Simulation summary

According to PBE, Cd$_{2}$ZnS$_{2}$Se [P3m1] (+2.4% [11-20] uniaxial strain) has a mean strain normal to the load axis of -0.791 %.
At the PBEsol level, VIr$_{2}$NbO$_{8}$ (vanadium iridium niobium oxide) [Imm2] shows a volume per atom of 11 Å³/atom.
At the PBEsol level, ZrTiSiGe [Pm] (at 8 GPa) shows a density of electronic states g(E) within roughly 0.2 eV on either side of the Fermi level of 0.498 states/eV per atom.
At the PET-OMat-S (machine-learned potential) level, Ba$_{2}$NbSnO$_{6}$ (barium niobium tin oxide) [P4/mmm] (biaxially strained by -0.8% in the (110) plane) shows an elastic strain energy of 1.396 meV atom⁻¹ and an average in-plane normal stress (+ tensile, − compressive) of -1.891 GPa.